DFT results

We ran ωB97M-V//ωB97X-D3(BJ) on the gas-phase ion-pair formation e⁻ + AlH2(NEtMe2) → AlH2⁻ + NEtMe2⁺ + e⁻ (remark: not checked against measurements) and found that its 0 K thermochemical limit for the reaction is 7.61 eV.